Simulation summary

GGA-PBEsol run on rhenium ditelluride [Pa-3, #205] (remark: doubtful: it includes the strain energy of another functional's geometry) finished: energy relative to the trigonal prismatic (2H) structure = 18.85 meV/atom